First-principles data

Crystal; Functional; Remark; Dissociation energy at 0 K [eV]
gas-phase dissociation PCl2(OiPr)⁻ → PCl2⁻ + OiPr; ωB97M-V//ωB97X-D3(BJ); not checked against measurements; 3.01